Task: estimate the r2SCAN meta-GGA result for Ag2Ca [P6/mmm].
Answer: bulk elastic modulus 48 GPa

Q: What does DFT (PBEsol) give for Nb2Mg [I4/mmm]?
A: The D(E) averaged from about 0.2 eV below to about 0.2 eV above EF is 1.174 states/eV per atom, the Fermi velocity averaged over the Fermi surface is 3.093 10⁵ m/s, the Voigt–Reuss–Hill shear modulus is 44.90 GPa, the Young's modulus (Voigt–Reuss–Hill average) is 116.4 GPa, the single-crystal elastic constant C11 is 177.7 GPa and the single-crystal elastic constant C12 is 121.2 GPa.

Q: What does r2SCAN meta-GGA give for ordered HgSe0.5Te0.5 [I2_12_12_1]?
A: The total-energy difference E − E(ordered I-42m) is -0.579 meV atom⁻¹.

Task: estimate the PET-OMat-S (machine-learned potential) result for Ag3BiSe4 [Pmn2_1].
Answer: Debye temperature from elastic constants 129.8 K

Task: estimate the DFT-LDA result for In2Si5 [R-3m].
Answer: cell volume per atom 18.6 A^3/atom

Q: What does r2SCAN meta-GGA give for PtRhSi2Sr2 [P-4m2]?
A: The D(E) averaged from about 0.2 eV below to about 0.2 eV above EF is 0.366 states/eV per atom.

Task: estimate the HSE06 hybrid DFT result for TiAuB [P-3m1].
Answer: D(E) averaged from about 0.2 eV below to about 0.2 eV above EF 0.265 states/eV per atom

Task: estimate the evGW0@r2SCAN result for HfO6Pb2Ti [P4/mmm].
Answer: calculated E_gap 2.56 eV

Q: What does r2SCAN+D3(BJ) give for CNb2Se2 [P-3m1]?
A: The D(E) averaged from about 0.2 eV below to about 0.2 eV above EF is 0.210 states/eV per atom.

Q: What does HSE06 hybrid DFT give for Ge4Pt2Ta3Zr [P-1]?
A: The calculated E_gap is 0.00 eV.

Task: estimate the r2SCAN meta-GGA result for K2S2Zn [Ibam].
Answer: cell volume per atom 26.2 A^3/atom

Q: What does DFT (PBEsol) give for BaKSb [F-43m]?
A: The static dielectric constant ε0 is 9.8.

Task: estimate the TASK result for Rb3OsS4 [I4/mmm].
Answer: D(E) averaged from about 0.2 eV below to about 0.2 eV above EF 0.588 states/eV per atom, spin polarization ratio near the Fermi energy 88.63 % and largest atomic spin magnetic moment 0.932 μB

Task: estimate the HSE06+D3 result for ordered Hf0.75Zr0.25S2 [R-3m] (uniaxially strained by +2.4% along [1-100]).
Answer: mean transverse strain ε_trans -0.468 %

Q: What does DFT (PBEsol) give for Ti2Ta3V3 [Immm]?
A: The D(E) averaged from about 0.2 eV below to about 0.2 eV above EF is 1.580 states/eV per atom.

Task: estimate the HSE06 hybrid DFT result for Al3Ir3Si [R-3m].
Answer: bulk elastic modulus 218 GPa